First-principles data

Re1 S2 Se2 Sn1, sheet by r2SCAN => work function 5.5 eV
Nb1 Se2 Sn1 Te2, sheet by PBEsol (remark: doubtful) => work function 5.0 eV